DFT results

Zn3Al [P4/mmm], Ag substitutional on Zn (next to 4 Al and 8 Zn), 1/24 substitution / DFT (PBEsol) (remark: doubtful) / substitution energy E_sub: -0.19 eV
NiAs-type PtSn, Ir substitutional on Pt, 1/16 substitution / r2SCAN meta-GGA / substitution energy E_sub: 0.57 eV
Pd2B [Pnnm], Bi substituting for Pd, 1 in 16 / AM05 (remark: doubtful: it includes the strain energy of another functional's geometry) / substitution energy E_sub: 2.74 eV
Ba2Pd4AuGe3 [P-4m2], Cu substitutional on Au, 1/4 substitution / optPBE-vdW (remark: doubtful: it includes the strain energy of another functional's geometry) / substitution energy E_sub: 0.39 eV
Na2LaO6I [R-3], Cl substitutional on O, 1/18 substitution / r2SCAN meta-GGA / substitution energy E_sub: 1.22 eV
orthorhombic CaTiO3, Ba substitutional on Ca, 1/8 substitution / optB88-vdW (remark: doubtful: it includes the strain energy of another functional's geometry) / substitution energy E_sub: 0.99 eV
CuInSSe [I2_12_12_1], Pb substitutional on Cu, 1/8 substitution / optB88-vdW (remark: doubtful: it includes the strain energy of another functional's geometry) / substitution energy E_sub: 1.02 eV
AsOF [P2_1/c], P substitutional on As, 1/8 substitution / r2SCAN+D3(BJ) / substitution energy E_sub: -0.87 eV
BeZn3Te4 [P-4m2], Cl substitutional on Te (next to 2 Be and 2 Zn), 1/16 substitution / HSE06 hybrid DFT (remark: doubtful: it includes the strain energy of another functional's geometry) / substitution energy E_sub: 1.50 eV
In4P3As [I2_12_12_1], Ge substitutional on As, 1/4 substitution / DFT-LDA (remark: doubtful: it includes the strain energy of another functional's geometry) / substitution energy E_sub: 1.23 eV
Pt2Si [I4/mmm], Nb substituting for Si, 1 in 8 / r2SCAN meta-GGA / substitution energy E_sub: 1.82 eV
In3AlN4 [P3m1], Sn substitutional on In (site 1 of 6), 1/18 substitution / DFT (PBEsol) / substitution energy E_sub: 0.14 eV
γ-Ge3N4 [Fd-3m], Ta substituting for Ge (4-fold site), 1 in 12 / r2SCAN meta-GGA / substitution energy E_sub: -0.67 eV
Mg3VRh4 [R-3m], Fe substitutional on Rh (next to 7 Mg, 6 Rh and 1 V), 1/16 substitution / r2SCAN meta-GGA / substitution energy E_sub: 2.43 eV
SrIr2Ge2 [I4/mmm], Ru substitutional on Ir, 1/10 substitution / optB88-vdW (remark: doubtful: it includes the strain energy of another functional's geometry) / substitution energy E_sub: 0.10 eV
PtSi4P4 [P1], Ge substitutional on Si (site 4 of 4), 1/16 substitution / DFT-LDA (remark: doubtful: it includes the strain energy of another functional's geometry) / substitution energy E_sub: 0.46 eV
ZnBF5 [C2/c], Bi substitutional on Zn, 1/4 substitution / TM (remark: doubtful: it includes the strain energy of another functional's geometry) / substitution energy E_sub: 1.76 eV
Ni5GaAs [P4/mmm], Si substitutional on As, 1/4 substitution / GAM / substitution energy E_sub: -1.17 eV
RhPd3Te6 [R3], Cl substitutional on Te (site 2 of 2), 1/18 substitution / PET-OMat-S (machine-learned potential) / substitution energy E_sub: -0.24 eV
FeBi2O6 [P4_2/mnm], Si substitutional on Bi, 1/8 substitution / HSE06 hybrid DFT (remark: doubtful: it includes the strain energy of another functional's geometry) / substitution energy E_sub: -3.81 eV
BaSi2 [P6/mmm], Fe substituting for Si, 1 in 24 / DFT (PBEsol) / substitution energy E_sub: 0.12 eV
In2GaBAs4 [Pm], N substitutional on As (site 7 of 8), 1/16 substitution / r2SCAN meta-GGA / substitution energy E_sub: 1.18 eV
TiCu4ZnAl2 [P4/mmm], Li substituting for Zn, 1 in 4 / DFT (PBEsol) / substitution energy E_sub: -0.19 eV
U2RhC2 [I4/mmm], Si substituting for C, 1 in 10 / DFT-LDA (remark: doubtful) / substitution energy E_sub: 1.91 eV
Mg2HfIn [P4/mmm], Ge substitutional on In, 1/8 substitution / SevenNet-0 (machine-learned potential) / substitution energy E_sub: -0.73 eV
MnC4N6 [P4_2/mnm], P substitutional on N (next to 1 C), 1/24 substitution / r2SCAN+rVV10 (remark: not the ground state) / substitution energy E_sub: 1.51 eV
SnTiO3 [P-1], Pb substitutional on Sn, 1/6 substitution / HSE06 hybrid DFT / substitution energy E_sub: -0.07 eV
HgZn3Te4 [Pmm2], Br substitutional on Te (next to 2 Hg and 2 Zn), 1/16 substitution / DFT (PBEsol) (remark: doubtful) / substitution energy E_sub: 0.09 eV
MgZr6Sn [P-6m2], Hf substituting for Zr (site 1 of 2), 1 in 18 / SevenNet-0 (machine-learned potential) / substitution energy E_sub: 0.08 eV
AgIn5S4Se4 [P-42m], Zn substitutional on In (next to 2 S and 2 Se), 1/10 substitution / r2SCAN+D3(BJ)-ATM / substitution energy E_sub: 0.48 eV
SrTl2SnCl6 [R3], Se substitutional on Cl (site 2 of 2), 1/18 substitution / r2SCAN meta-GGA / substitution energy E_sub: 2.37 eV
BiO2 [C2/c], P substituting for Bi (6-fold site), 1 in 12 / HSE06 hybrid DFT (remark: doubtful: it includes the strain energy of another functional's geometry) / substitution energy E_sub: -2.68 eV